Computed values

| crystal | symmetry | method | result |
|---|---|---|---|
| tetragonal niobium rhodium germanide NbRh₄Ge | P4/mmm | DFT-r2SCAN | crystal density 11.20 g/cm³; ΔE vs. competing phases 90 meV atom⁻¹; cohesive energy 5.83 eV/atom; total DOS at the Fermi energy 0.64 per eV per atom |
| orthorhombic lanthanum praseodymium aluminum nitride LaPr₂AlN₄ | Ima2 | r2SCAN+rVV10 | crystal density 6.34 g/cm³; ΔE vs. competing phases 134 meV atom⁻¹ |